DFT results

r2SCAN run on Sr2ZnAl2 (Immm) finished: imaginary part of the interband dielectric function at 0.5 eV = 26, imaginary part of the interband dielectric function at 0.75 eV = 18, imaginary part of the interband dielectric function at 1 eV = 38, imaginary part of the interband dielectric function at 1.25 eV = 30, imaginary part of the interband dielectric function at 1.5 eV = 19, imaginary part of the interband dielectric function at 2 eV = 17
r2SCAN run on Ag₁₅In₄Sb (P4/mmm), 121Sb Mössbauer spectrum finished: Sb isomer shift relative to InSb = -1.46 mm/s, eQV_zz(Sb) = -1.84 mm/s, main component Vzz of the EFG tensor at Sb = 4.19 ×10²¹ V/m², EFG asymmetry (Sb) = 0.00
r2SCAN run on NbAl (Cmmm) finished: bulk modulus K = 154 GPa
HSE06 run on MgPuF₅ (C2/c) finished: calculated Eg = 3.88 eV